Simulation summary

- tetragonal Fe3V2Zn in No. 123: r²SCAN + spin-orbit coupling anisotropy constant K -0.49 MJ/m³, magnetocrystalline energy -0.045 meV per magnetic atom
- tetragonal Bi2Ca2SeSr2 in No. 139, negative charge carriers (e⁻): r²SCAN + spin-orbit coupling (remark: The undoped crystal's own electrons and holes change the coefficient by 10 μV/K or more up to 10¹⁸ per cm³ at 900 K, and the second set's often at heavier doping and lower temperature too. Those values hang on the gap, and on giving electrons and holes the same relaxation time. r2SCAN usually makes a gap too narrow. HSE06 gives these bands a gap of 0.48 eV) maximum S²σ/τ at 900 K 34 ×10¹⁰ W/(m K² s)
- bcc Cs: vdW-DF3-opt2 (remark: from a calculation that gave no moduli) elastic modulus C11 2.5 GPa, elastic modulus C12 2.1 GPa, elastic modulus C13 2.1 GPa, elastic modulus C33 2.5 GPa, elastic modulus C44 1.6 GPa, elastic modulus C66 1.6 GPa; vs measured: C11 2.6 GPa (bcc, C' extrapolated to 4.2 K from 63-78 K data), C12 2.1 GPa (bcc, 298 K), C44 1.48 GPa (bcc, single crystal, 78 K)
- brannerite-type CdO6V2 in No. 12: r2SCAN conduction-band polaron mass 5.3 m_0
- OsSb2 in Pnnm, 189Os Mössbauer spectrum: r2SCAN eQV_zz(Os) 25.16 mm/s, principal component of the electric field gradient at the osmium site 35.3 ×10²¹ V/m², asymmetry parameter of the electric field gradient at Os 0.61
- tetragonal Fe2RhTa in No. 123: r²SCAN + spin-orbit coupling m_orb(Fe) for M ∥ c 0.065 Bohr magnetons, μ_orb of Rh (spins ∥ a) 0.015 Bohr magnetons
- CaFe2O4-type In2O4Sr, O_i center: r²SCAN with HSE06 band edges (remark: further charges may be stable) (2-/0) level relative to the valence band maximum 2.95 eV, (2-/0) level's depth below the conduction band minimum 0.51 eV
- monoclinic IrSn2Y2 in No. 12: r2SCAN principal component of the electric field gradient at the iridium site 13.7 ×10²¹ V/m², asymmetry parameter of the electric field gradient at Ir 0.70, Ir NQCC (absolute value) 270 MHz, highest nuclear quadrupole resonance frequency of iridium 146 MHz